DFT results

According to PET-OMAD-S (machine-learned potential), intermetallic PdCu2Ag in P4/mmm has a compression modulus of 149 GPa. According to PBEsol, Sc6PdAuIn4 in I4/mmm has an average volume per atom of 21 Å^3/atom.